DFT (r2SCAN) predicts that Na$_{5}$O$_{5}$Pb in No. 12 has a D$_{sw}$ of 647 meV Å² and an A$_{ex}$ of 1.7 pJ/m.

r2SCAN+SOC predicts that GaNiPt$_{3}$ in No. 63 has an orbital magnetic moment of nickel with spins along the b axis of 0.016 μ_B and an orbital moment of Ni for c-axis magnetisation of 0.012 μ_B.

DFT (r2SCAN) gives WCr4Pt in F-43m a stabilization energy of the best altermagnetic state over the best competing magnetic state of 1.8 meV per magnetic atom.

r2SCAN with HSE06 band edges gives the point defect Nb$_{\mathrm{Ga}}$ in GaNbO$_{4}$ in No. 12 (remark: further charges may be stable) an ε(-2/-1) − E$_{v}$ of 4.86 eV and an E$_{c}$ − ε(-2/-1) of 0.26 eV.